A15 Mo3Sn (space group Pm-3n) / r²SCAN / net moment: 0.00 μB/atom
orthorhombic zinc indium selenide (space group Pmm2) / r²SCAN / net moment: 0.00 μB/atom
trigonal PbYBiO6 (space group P312) / r²SCAN / net moment: 0.00 μB/atom
tetragonal NiRhIr2 (space group P4/nmm) / r²SCAN (remark: the magnetic order is undecided) / net moment: 0.33 μB/atom
monoclinic YCBr (space group C2/m) / r2SCAN+rVV10 / net moment: 0.00 μB/atom
VFeAs2 (space group P21/m) / r²SCAN / net moment: 0.00 μB/atom
trigonal PbMgGe2Cl14 (space group P-3) / vdW-DF-cx / net moment: 0.00 μB/atom
tetragonal CePdBi2 (space group P4/nmm) / r²SCAN / net moment: 0.00 μB/atom
monoclinic BaLaCuO4 (space group C2/m) / r²SCAN / net moment: 0.00 μB/atom
rhombohedral Y3Ni7B2 (space group R-3m) / r²SCAN / net moment: 0.00 μB/atom
Tl2InGaF6 (space group Fm-3m) / r2SCAN+rVV10 / net moment: 0.00 μB/atom
trigonal sodium hexafluoroplumbate(IV) (space group P-31m) / r2SCAN+rVV10 / net moment: 0.00 μB/atom
tetragonal lanthanum silver oxysulfide (space group P4/nmm) / r2SCAN+rVV10 / net moment: 0.00 μB/atom
tetragonal LaRhGe (space group P4/nmm) / r²SCAN / net moment: 0.00 μB/atom
rhombohedral CaPtH6 (space group R-3m) / r²SCAN / net moment: 0.00 μB/atom
orthorhombic Tl2AlSe2Br (space group Cmme) / HSE06+D3 / net moment: 0.00 μB/atom
hexagonal dihafnium selenide (space group P6_3/mmc) / r²SCAN / net moment: 0.00 μB/atom
Ca2Si3 (space group Cmcm) / r²SCAN / net moment: 0.00 μB/atom
PdP2O6 (space group Pmna) / r2SCAN+rVV10 / net moment: 0.00 μB/atom
rhombohedral ordered Sr1.5Ca1.5B2O6 (space group R32) / r²SCAN / net moment: 0.00 μB/atom
orthorhombic LaTi3SnSb3 (space group Fmm2) / r²SCAN / net moment: 0.00 μB/atom
trigonal YBF (space group P-3m1) / r2SCAN+rVV10 (remark: the magnetic order is undecided) / net moment: 0.05 μB/atom
cubic VIrSb (space group F-43m) / r²SCAN / net moment: 0.00 μB/atom
orthorhombic KNaMoO4 (space group Cmcm) / DFT-LDA / net moment: 0.00 μB/atom
Zr2Sn2C (space group P63/mmc) / r²SCAN / net moment: 0.00 μB/atom
tetragonal KRh2B2H (space group P4/mmm) / r²SCAN / net moment: 0.00 μB/atom
Cs2Rb3Sc5O10 (space group C2/m) / r2SCAN+rVV10 / net moment: 0.00 μB/atom
RhPdAs (space group Pnma) / r2SCAN+rVV10 / net moment: 0.00 μB/atom
trigonal LiScZrTe4 (space group P3m1) / r2SCAN+D4 / net moment: 0.00 μB/atom
orthorhombic Li4ZnS3 (space group Imm2) / r²SCAN / net moment: 0.00 μB/atom
cubic ordered Na0.25Li0.75H (space group Pm-3m) / r²SCAN / net moment: 0.00 μB/atom
Cs8Sb2O9 (space group P-1) / GGA-PBE / net moment: 0.00 μB/atom